La2Ni2O5 (C2/c) by N12 → density of states within about 0.4 eV of the Fermi energy 0.220 states/eV per atom, spin polarization P close to the Fermi level -41.33 %, max. atomic spin moment ms 1.164 μB
PbCl2 (Fm-3m), neutral Cl interstitial, 24-atom cell, Pb-rich by r2SCAN+rVV10 (remark: doubtful: the cell, or its vacuum, may be too small for this result) → E_form 2.60 eV
rhombohedral InO₃Sc (R3, #146), neutral oxygen monovacancy (site 1 of 2), cell size N_atoms = 40 by DFT (r2SCAN) → computed widest DOS gap near the Fermi level EF 2.104 eV, computed electronic gap between occupied and empty levels 2.104 eV
trigonal Al₂MoN₄W (P3m1, #156) by DFT (PBEsol) → bulk modulus B 246 GPa
monoclinic Co₄P₄SeTe₃ (Pc, #7) by DFT (r2SCAN) → atomic volume 16.4 Å^3/atom
tetragonal CO₄Ti₈ (P4̄m2, #115), neutral native titanium interstitial, supercell size: 26 atoms, reference: pure elements by DFT (PBEsol) → E_form 5.21 eV
orthorhombic MgTe₂Zn(010) surface (Pna2₁, #33), 17.7 Å thick by hybrid DFT (HSE06) → ionisation energy 6.04 eV
NiAl2O4 (I41/amd), Hf substituting for Ni, 1 in 4 by HISS (remark: doubtful: the cell isn't fully relaxed) → density of states within about 0.4 eV of the Fermi energy 0.000 states/eV per atom, net magnetic moment of the simulation cell (spin only) 4 μB, max. atomic spin moment ms 1.725 μB
NbFeIr2 (P4/mmm), neutral Fe-on-Nb antisite, 32-atom cell by DFT (PBEsol) → density of states within about 0.4 eV of the Fermi energy 0.845 states/eV per atom, spin polarization P close to the Fermi level -20.94 %, net magnetic moment of the simulation cell (spin only) 12.85 μB, max. atomic spin moment ms 2.775 μB
orthorhombic MoW(010) surface (Amm2, #38), 6.7 Å thick by hybrid DFT (HSE06) (remark: doubtful) → density of states within about 0.2 eV of the Fermi energy 0.691 states/eV per atom
rhombohedral Al₇Ta₆ (R3̄m, #166) by DFT (PBEsol) → atomic volume 15.9 Å^3/atom
Ba3Ta2TiO9 (P-3m1), N substituting for O (next to 2 Ta), 1 in 27 by r2SCAN+D3(BJ) → density of states within about 0.4 eV of the Fermi energy 0.230 states/eV per atom
tetragonal FeTi₄Zn(110) surface (P4/mmm, #123), 8.3 Å thick by DFT (r2SCAN) → density of states within about 0.2 eV of the Fermi energy 0.811 states/eV per atom, spin polarization P close to the Fermi level -0.29 %, max. atomic spin moment ms 1.377 μB
cubic AgAuMgY(110) surface (F4̄3m, #216), 7.3 Å thick by hybrid DFT (HSE06) → vacuum work function 3.38 eV
Ba2Au6AgZn (C2/m), (010) surface, 13.8 Å film by DFT (PBEsol) → vacuum work function 4.09 eV
hexagonal Ni₂PTe₂ (P6₃/mmc, #194), two-dimensional (2D) nanosheet, 3 monolayers by r2SCAN+D3(BJ) → cleavage energy 0.47 J m-2
Nb8TaIr23 (P4/mmm) by r2SCAN+SOC → density of states within about 0.4 eV of the Fermi energy 0.437 states/eV per atom
tetragonal GaNiZr₄(100) surface (I422, #97), 6.7 Å thick by optB88-vdW → density of states within about 0.2 eV of the Fermi energy 1.037 states/eV per atom
Cs2AuBr7 (I4/mmm), neutral Br vacancy (next to 1 Br), 30-atom cell, from the pure elements by r2SCAN+rVV10 → E_form 1.31 eV
rhombohedral Au₂Mg₄Sn (R3̄m, #166), neutral antisite magnesium on the gold sublattice, supercell size: 28 atoms, reference: pure elements by AM05 (remark: doubtful: it includes the strain energy of another functional's geometry) → E_form 1.49 eV
monoclinic Ag₂O₄SiZn (Pc, #7) by Hartree-Fock → computed widest DOS gap near the Fermi level EF 10.82 eV, computed electronic gap between occupied and empty levels 10.82 eV
hexagonal AlCo₃ (P6̄m2, #187) by DFT (PBEsol) → computed energy gap 0.00 eV
Sc6RuIr4 (Immm) by DFT (r2SCAN) → enthalpy of formation -0.96 eV per atom
tetragonal CuPd₃Zn₂ (P4/mmm, #123), neutral copper monovacancy, cell size N_atoms = 24 by DFT (r2SCAN) → average nearest-neighbor outward relaxation at the defect site -0.032 Å, largest host-atom relaxation distance 0.079 Å